First-principles data

Calculations on hexagonal intermetallic GdHg5 (0001) in #189 with r2SCAN yield a specific surface energy of 0.56 J/m².
With r2SCAN+rVV10, we obtain for monoclinic magnesium zinc sulfide Mg2ZnS3 (13-3) in #9 a specific surface energy of 0.74 J/m².
Calculations on orthorhombic cesium thulium cadmium telluride CsTmCdTe3 (010) in #63 with r2SCAN+rVV10 (remark: may be polar) yield a specific surface energy of 0.64 J/m².
With r2SCAN+rVV10, we obtain for the (110) surface of chalcopyrite AgGaSe2 in I-42d a specific surface energy of 0.46 J/m².
Calculations on ThCr2Si2-type YIr2Si2 (104) with PBEsol yield a specific surface energy of 2.03 J/m².
Calculations on the (100) surface of UB12 in Fm-3m with r2SCAN yield a specific surface energy of 3.06 J/m².
Calculations on the (001) surface of CeCo2Si2 in I4/mmm with r2SCAN yield a specific surface energy of 1.61 J/m².
Calculations on orthorhombic yttrium titanium oxide Y2Ti3O9 (110) in #62 with r2SCAN yield a specific surface energy of 1.30 J/m².
Calculations on trigonal strontium magnesium chloride SrMg2Cl6 (11-20) in #162 with r2SCAN+rVV10 yield a specific surface energy of 0.42 J/m².
Calculations on the (211) surface of Hf4Cd2N in Fd-3m with r2SCAN+rVV10 yield a specific surface energy of 1.90 J/m².
With r2SCAN, we obtain for hexagonal intermetallic Ti2Ni3Be (11-21) in #194 a specific surface energy of 2.53 J/m².
With r2SCAN+rVV10, we obtain for the (010) face of matteuccite (NaHSO4·H2O) a specific surface energy of 0.30 J/m².
With r2SCAN, we obtain for tetragonal intermetallic CoPd8 (211) in #139 a specific surface energy of 1.77 J/m².
With r2SCAN+rVV10, we obtain for triclinic Si24OSe47 (1-10) in #1 a specific surface energy of 0.12 J/m².
With r2SCAN+rVV10, we obtain for the (221) surface of ZrNi4As2 in P42/mnm a specific surface energy of 1.86 J/m².
With r2SCAN, we obtain for monoclinic lanthanum yttrium sulfide LaYS3 (100) in #11 a specific surface energy of 0.76 J/m².